transition-state theory on r²SCAN+rVV10 gives Au/Ag(111) (single adatom, 1.5% biaxial tensile strain) (remark: not checked against measurements; only a scale, as the barrier is under 3 kT) a rate constant k_hop(100 °C) per path, easiest direction of 8.5e+10 s⁻¹, a rate constant k_hop(250 °C) per path, easiest direction of 1.8e+11 s⁻¹ and a rate constant k_hop(400 °C) per path, easiest direction of 2.8e+11 s⁻¹. transition-state theory on r²SCAN+rVV10 gives an isolated Ag adatom on Au(111) under 1.5% biaxial compressive strain (remark: not checked against measurements; only a scale, as the barrier is under 3 kT) a rate constant k_hop(25 °C) per path, easiest direction of 9e+10 s⁻¹, a rate constant k_hop(100 °C) per path, easiest direction of 1.6e+11 s⁻¹, a rate constant k_hop(250 °C) per path, easiest direction of 3e+11 s⁻¹ and a rate constant k_hop(400 °C) per path, easiest direction of 4.3e+11 s⁻¹. transition-state theory on r²SCAN+rVV10 predicts that one antimony atom adsorbed on the bare (0001) face of β-phase Si3N4 (remark: this method missed its lab check on barriers; the surface is metastable, as it has a lower form) has a rate constant k_hop(25 °C) per path, easiest direction of 3.3e-14 s⁻¹, a rate constant k_hop(100 °C) per path, easiest direction of 6.3e-09 s⁻¹, a rate constant k_hop(250 °C) per path, easiest direction of 0.0067 s⁻¹ and a rate constant k_hop(400 °C) per path, easiest direction of 15 s⁻¹. transition-state theory on r²SCAN+rVV10 predicts that an isolated Ag adatom on Ir(111) under 3% biaxial compressive strain (remark: not checked against measurements) has a rate constant k_hop(25 °C) per path, easiest direction of 3.2e+10 s⁻¹. transition-state theory on r²SCAN+rVV10 gives a lone W adatom on the Pb-alloyed Mo(110) surface, with Pb in 25% of top-layer sites (remark: not checked against measurements; the adatom is metastable, as it's lower once it enters or rearranges the surface; the added element's arrangement is assumed) a rate constant k_hop(25 °C) per path, easiest direction of 7.4e-21 s⁻¹, a rate constant k_hop(100 °C) per path, easiest direction of 2.6e-14 s⁻¹, a rate constant k_hop(250 °C) per path, easiest direction of 7.9e-07 s⁻¹ and a rate constant k_hop(400 °C) per path, easiest direction of 0.011 s⁻¹. transition-state theory on PBEsol with r²SCAN+rVV10's prefactor gives an isolated Fe atom adsorbed on the basal plane of single-layer 1T-SnS2 (remark: the same calculation in r2SCAN+rVV10 missed its lab check on barriers) a rate constant k_hop(25 °C) per path, easiest direction of 1.6e-05 s⁻¹, a rate constant k_hop(100 °C) per path, easiest direction of 0.055 s⁻¹, a rate constant k_hop(250 °C) per path, easiest direction of 600 s⁻¹ and a rate constant k_hop(400 °C) per path, easiest direction of 100000 s⁻¹. transition-state theory on rev-vdW-DF2 with r²SCAN+rVV10's prefactor predicts that a single Na adatom on monolayer 1T-PtSe2 (remark: the same calculation in r2SCAN+rVV10 missed its lab check on barriers) has a rate constant k_hop(25 °C) per path, easiest direction of 6.8e+10 s⁻¹. transition-state theory on PBEsol predicts that a single Cl adatom on one-layer WS2 (remark: the same calculation in r2SCAN+rVV10 missed its lab check on barriers; the prefactor is assumed, and may be tenfold off) has a rate constant k_hop(25 °C) per path, easiest direction of 3e+09 s⁻¹, a rate constant k_hop(100 °C) per path, easiest direction of 1.8e+10 s⁻¹, a rate constant k_hop(250 °C) per path, easiest direction of 1.4e+11 s⁻¹ and a rate constant k_hop(400 °C) per path, easiest direction of 4.8e+11 s⁻¹. transition-state theory on r²SCAN+rVV10 predicts that one vanadium atom adsorbed on a graphene sheet (remark: this method missed its lab check on barriers) has a rate constant k_hop(25 °C) per path, easiest direction of 2.7e+09 s⁻¹, a rate constant k_hop(100 °C) per path, easiest direction of 9.9e+09 s⁻¹ and a rate constant k_hop(250 °C) per path, easiest direction of 4.3e+10 s⁻¹. transition-state theory on PBEsol with r²SCAN+rVV10's prefactor predicts that Sb/Al(110) (single adatom) (remark: the same calculation in r2SCAN+rVV10 missed its lab check on barriers) has a rate constant k_hop(25 °C) per path, easiest direction of 3.5 s⁻¹, a rate constant k_hop(100 °C) per path, easiest direction of 710 s⁻¹, a rate constant k_hop(250 °C) per path, easiest direction of 300000 s⁻¹ and a rate constant k_hop(400 °C) per path, easiest direction of 8.5e+06 s⁻¹. transition-state theory on PBEsol gives a single Co adatom on Rh(111) under 3% of biaxial compression (remark: not checked against measurements) a rate constant k_hop(25 °C) per path, easiest direction of 1.1e+10 s⁻¹, a rate constant k_hop(100 °C) per path, easiest direction of 3.4e+10 s⁻¹ and a rate constant k_hop(250 °C) per path, easiest direction of 1.2e+11 s⁻¹. transition-state theory on PBEsol gives Ni/Pd(111) (single adatom) (remark: the same calculation in r2SCAN+rVV10 missed its lab check on barriers) a rate constant k_hop(25 °C) per path, easiest direction of 9.3e+09 s⁻¹, a rate constant k_hop(100 °C) per path, easiest direction of 2.9e+10 s⁻¹ and a rate constant k_hop(250 °C) per path, easiest direction of 1.1e+11 s⁻¹. transition-state theory on HSE06//r²SCAN+rVV10 with r²SCAN+rVV10's prefactor gives Cr/Si(100)-p(2×2) (single adatom, clean surface with buckled dimers) (remark: the same calculation in r2SCAN+rVV10 missed its lab check on barriers; the adatom is metastable, as it's lower once it enters or rearranges the surface; probably depends on the cell's size) a rate constant k_hop(25 °C) per path, easiest direction of 200000 s⁻¹, a rate constant k_hop(100 °C) per path, easiest direction of 5.6e+06 s⁻¹, a rate constant k_hop(250 °C) per path, easiest direction of 2.5e+08 s⁻¹ and a rate constant k_hop(400 °C) per path, easiest direction of 2e+09 s⁻¹. transition-state theory on RPBE with r²SCAN+rVV10's prefactor predicts that Ir/Nb(100) (single adatom) (remark: the same calculation in r2SCAN+rVV10 missed its lab check on barriers) has a rate constant k_hop(25 °C) per path, easiest direction of 3.3e-19 s⁻¹, a rate constant k_hop(100 °C) per path, easiest direction of 5.2e-13 s⁻¹, a rate constant k_hop(250 °C) per path, easiest direction of 6.2e-06 s⁻¹ and a rate constant k_hop(400 °C) per path, easiest direction of 0.051 s⁻¹. transition-state theory on rev-vdW-DF2 with r²SCAN+rVV10's prefactor gives Zn/InP(110) (single adatom, bare surface) (remark: the same calculation in r2SCAN+rVV10 missed its lab check on barriers; the adatom is metastable, as it's lower once it enters or rearranges the surface) a rate constant k_hop(25 °C) per path, easiest direction of 390000 s⁻¹, a rate constant k_hop(100 °C) per path, easiest direction of 9.4e+06 s⁻¹, a rate constant k_hop(250 °C) per path, easiest direction of 3.6e+08 s⁻¹ and a rate constant k_hop(400 °C) per path, easiest direction of 2.7e+09 s⁻¹. transition-state theory on PBEsol predicts that In/Hf(0001) (single adatom) (remark: the same calculation in r2SCAN+rVV10 missed its lab check on barriers) has a rate constant k_hop(25 °C) per path, easiest direction of 8.5e+09 s⁻¹, a rate constant k_hop(100 °C) per path, easiest direction of 2.5e+10 s⁻¹ and a rate constant k_hop(250 °C) per path, easiest direction of 8.8e+10 s⁻¹. transition-state theory on RPBE with r²SCAN+rVV10's prefactor predicts that Au/W(110) (single adatom, 3% biaxial tensile strain) (remark: not checked against measurements) has a rate constant k_hop(25 °C) per path, easiest direction of 6.7e+08 s⁻¹, a rate constant k_hop(100 °C) per path, easiest direction of 2.9e+09 s⁻¹, a rate constant k_hop(250 °C) per path, easiest direction of 1.6e+10 s⁻¹ and a rate constant k_hop(400 °C) per path, easiest direction of 4e+10 s⁻¹. transition-state theory on r²SCAN+rVV10 with PBEsol's prefactor predicts that Mo/Ti(0001) (single adatom, 3% biaxial tensile strain) (remark: not checked against measurements; the search for paths was incomplete; functionals disagree on its spin; only a scale, as the barrier is under 3 kT) has a rate constant k_hop(250 °C) per path, easiest direction of 1.8e+11 s⁻¹ and a rate constant k_hop(400 °C) per path, easiest direction of 3.1e+11 s⁻¹. transition-state theory on r²SCAN+rVV10 predicts that a lone W adatom on the Zr-alloyed Ru(0001) surface, with Zr in 25% of top-layer sites (remark: not checked against measurements; the added element's arrangement is assumed) has a rate constant k_hop(25 °C) per path, easiest direction of 5.8e-30 s⁻¹, a rate constant k_hop(100 °C) per path, easiest direction of 1.5e-21 s⁻¹, a rate constant k_hop(250 °C) per path, easiest direction of 5.6e-12 s⁻¹ and a rate constant k_hop(400 °C) per path, easiest direction of 1.1e-06 s⁻¹. transition-state theory on PBEsol with r²SCAN+rVV10's prefactor gives In/Pt(100) (single adatom) (remark: the same calculation in r2SCAN+rVV10 missed its lab check on barriers) a rate constant k_hop(25 °C) per path, easiest direction of 14 s⁻¹, a rate constant k_hop(100 °C) per path, easiest direction of 2800 s⁻¹, a rate constant k_hop(250 °C) per path, easiest direction of 1.2e+06 s⁻¹ and a rate constant k_hop(400 °C) per path, easiest direction of 3.5e+07 s⁻¹. transition-state theory on r²SCAN+rVV10 predicts that a single Ag adatom on bare α-quartz SiO2(0001), closed by siloxane bridges (remark: this method missed its lab check on barriers; the search for paths was incomplete; a saddle lies slightly off the traced path; the saddle is unconfirmed; the prefactor is assumed, and may be tenfold off; only a scale, as the barrier is under 3 kT) has a rate constant k_hop(25 °C) per path, easiest direction of 4.6e+11 s⁻¹, a rate constant k_hop(100 °C) per path, easiest direction of 9.7e+11 s⁻¹, a rate constant k_hop(250 °C) per path, easiest direction of 2.5e+12 s⁻¹ and a rate constant k_hop(400 °C) per path, easiest direction of 4.4e+12 s⁻¹. transition-state theory on RPBE with r²SCAN+rVV10's prefactor gives Ag/Ta(110) (single adatom, 1.5% biaxial tensile strain) (remark: not checked against measurements) a rate constant k_hop(25 °C) per path, easiest direction of 8.6e+07 s⁻¹, a rate constant k_hop(100 °C) per path, easiest direction of 5.6e+08 s⁻¹, a rate constant k_hop(250 °C) per path, easiest direction of 4.8e+09 s⁻¹ and a rate constant k_hop(400 °C) per path, easiest direction of 1.6e+10 s⁻¹. transition-state theory on PBEsol with r²SCAN+rVV10's prefactor predicts that Mn/Cu(111) (single adatom, 1.5% biaxial tensile strain) (remark: not checked against measurements; only a scale, as the barrier is under 3 kT) has a rate constant k_hop(25 °C) per path, easiest direction of 4.6e+11 s⁻¹, a rate constant k_hop(100 °C) per path, easiest direction of 5.9e+11 s⁻¹, a rate constant k_hop(250 °C) per path, easiest direction of 7.8e+11 s⁻¹ and a rate constant k_hop(400 °C) per path, easiest direction of 9.2e+11 s⁻¹.